[ωB97X-D3(BJ)] gaseous YH(OEt)2, name: diethoxohydridoyttrium: Y-H distance (center to ligand) = 2.042 Å, Y-O distance (center to ligand) = 2.018 Å, H-Y-O angle = 120 degrees, O-Y-O angle = 121 degrees
[ωB97X-D3(BJ)] gaseous YH2(NH2)⁻, doublet, anion of: amidodihydridoyttrium: Y-H distance (center to ligand) = 2.061 Å, Y-N distance = 2.165 Å, H-Y-H angle = 111 degrees, H-Y-N angle = 108 degrees
[ωB97X-D3(BJ)] gaseous YH(NHMe)2⁻, doublet, anion of: hydridobis(methylamido)yttrium: Y-H distance (center to ligand) = 2.073 Å, Y-N distance (center to ligand) = 2.176 Å, smallest H-Y-N angle = 106 degrees, largest H-Y-N angle = 112 degrees, N-Y-N angle = 104 degrees
[ωB97X-D3(BJ)] gaseous YH2, name: yttrium dihydride: Y-H distance (center to ligand) = 1.969 Å, H-Y-H angle = 119 degrees